Calculated properties

| Crystal | Symmetry | Case | Theory | Remark | Result | lab value |
|---|---|---|---|---|---|---|
| LaAgCdSb2 | No. 156 | pressurized to 3 GPa | HSE06 | - | lowest zone-centre optic mode frequency (negative when imaginary) 49.22 1/cm | - |
| B3 AlAs | - | under uniaxial strain of +3% in the [110] direction, other dimensions fixed | r²SCAN | - | lowest zone-centre optic mode frequency (negative when imaginary) 339.7 1/cm; relative permittivity εr (electronic contribution, averaged over directions) 8.364; direction-averaged n(0) 2.892 | unstrained AlAs (F-43m): refractive index = 3.1 (approximate); unstrained AlAs (zincblende, F-43m): electronic permittivity = 8.16 |
| Cd2MnS3 | No. 186 | - | MACE-MPA-0 (machine-learned potential) | not the ground state | lowest zone-centre optic mode frequency (negative when imaginary) 23.91 1/cm | - |
| BaMnAs | No. 129 | - | rVV10 | - | lowest zone-centre optic mode frequency (negative when imaginary) 58.13 1/cm | - |
| Mg3Zn5S8 | P3m1 | - | r²SCAN | - | lowest zone-centre optic mode frequency (negative when imaginary) 28.50 1/cm; mean phonon thermal conductivity κph at a temperature of 300 K 14.24 W m⁻¹ K⁻¹; phonon thermal conductivity perpendicular to the c-axis at room temperature 16.65 W m⁻¹ K⁻¹; lattice thermal conductivity parallel to c (300 K) 9.425 W m⁻¹ K⁻¹; average lattice thermal conductivity of the isotopically pure crystal at room temperature 14.84 W m⁻¹ K⁻¹ | - |
| Sc5AlN6 | No. 65 | - | PET-OMat-S (machine-learned potential) | - | lowest zone-centre optic mode frequency (negative when imaginary) -91.25 1/cm | - |
| CsKS | No. 131 | - | SG4 | - | lowest zone-centre optic mode frequency (negative when imaginary) 44.73 1/cm; relative permittivity εr (electronic contribution, averaged over directions) 3.395; direction-averaged n(0) 1.843 | - |
| In2Al2PAs3 | No. 115 | biaxial ε∥ = +1%, (110) plane | HSE06 | - | lowest zone-centre optic mode frequency (negative when imaginary) 60.84 1/cm | - |